DFT results

Formula  Symmetry  Case  Method  Result
Hf2RuAl3  R-3m  neutral Al-on-Hf antisite defect, calculated in a cell of 24 atoms  GGA-PBEsol  DOS near EF (about ±0.4 eV) 0.721 states/eV per atom
La6Sc3Pd2Ir10Sb9  P2  two solute atoms far from each other  optPBE-vdW  DOS near EF (about ±0.4 eV) 0.661 states/eV per atom
NiCu2Sn4  C2/m  -  r²SCAN  DOS near EF (about ±0.4 eV) 0.369 states/eV per atom
Ga3AlN3As  Pm  neutral vacant Ga site (site 1 of 6), calculated in a cell of 32 atoms  GGA-PBEsol  DOS near EF (about ±0.4 eV) 0.126 states/eV per atom
Ca6RhPt  Amm2  neutral vacant Ca site (site 2 of 4), calculated in a cell of 24 atoms  HISS  DOS near EF (about ±0.4 eV) 0.468 states/eV per atom
SrRhGa3  I4mm  neutral vacant Ga site (5-fold site), calculated in a cell of 25 atoms  rMS-RPBEl  DOS near EF (about ±0.4 eV) 0.525 states/eV per atom
Zr4NbC2N3  R3m  -  r²SCAN  DOS near EF (about ±0.4 eV) 0.261 states/eV per atom
SrCuAuSn2  P1  -  r²SCAN  DOS near EF (about ±0.4 eV) 0.368 states/eV per atom; energy of mixing ΔE_mix (reference states: SrCu2Sn2 and SrAu2Sn2, both in space group C2/m) 1.125 meV/atom